With RPBE, we obtain for the O-H pair (O_N–Hᵢ) in h-BN (at the measured lattice, charge 0, Cs symmetry, local vibrational mode: the only one, mainly a stretch of B-H) a harm. freq. of 2622 cm-1.

Calculations on an O atom (bonded to 3 In; to 2 In and 1 Ga without the defect; 3.46 Å from the defect) at an O vacancy (charge +2; the missing O was bonded to 1 In and 2 Ga; nearest metals Ga at 1.9 Å, Ga at 2.1 Å, In at 2.1 Å, In at 3.3 Å and Ga at 3.5 Å) in amorphous multicomponent oxide with In, Ga and Zn cations in a mole ratio of 3:2:1 with r²SCAN (remark: not checked against measurements; a learned potential made the glass; includes a lasting rearrangement of the glass; without the cell's charged background, about 0.2 eV higher per unit of positive charge; with the core hole its sign may differ) yield an O 1s binding energy shift without final-state effects, relative to the O average in the defect-free film of -0.16 eV and a change in the atom's initial-state O 1s binding energy on introducing the defect of 0.76 eV.

With HSE06 ΔSCF on r2SCAN+rVV10 geometries, we obtain for a Cl atom (in BCl2; bonded to B; one of 2 alike) of reacted BCl3 (split into BCl2 (on O) and Cl (on Al)) on hydroxyl-covered α-Al₂O₃(0001) bearing 5.1 bridging and 5.1 terminal OH per nm² (coverage 0.73 per nm²) (remark: not checked against measurements; other products may be lower) a Cl 2p3/2 binding energy shift relative to Cl bonded to B in gas-phase BCl₃ of -2.02 eV.

Calculations on the Al-Ti pair (AlHf–TiHf) in ordered Hf₀.₅Zr₀.₅O₂ (Pc) (polar orthorhombic phase, Hf and Zr in alternate (001) planes, charge -1) with r²SCAN (remark: such values missed their lab check) yield an O 1s BE shift vs. defect-free bulk in the initial-state approximation (single atom 2.9 Å from the defect centre, higher-valued of 2 environments at this distance) of 0.04 eV, an O 1s XPS binding energy shift from the pristine host (initial-state approximation, one atom 3.2 Å away from the defect center) of -0.33 eV, an initial-state O 1s core-level binding-energy shift relative to the perfect crystal (single atom 3.5 Å from the defect center, lower value of the 2 inequivalent sites at that distance) of -0.61 eV, an O 1s BE shift vs. defect-free bulk in the initial-state approximation (single atom 3.5 Å from the defect centre, higher-valued of 2 environments at this distance) of -0.12 eV, an initial-state O 1s core-level binding-energy shift relative to the perfect crystal (single atom 3.7 Å from the defect center, lower value of the 2 inequivalent sites at that distance) of -0.34 eV and an O 1s BE shift vs. defect-free bulk in the initial-state approximation (single atom 3.7 Å from the defect centre, higher-valued of 2 environments at this distance) of 0.19 eV.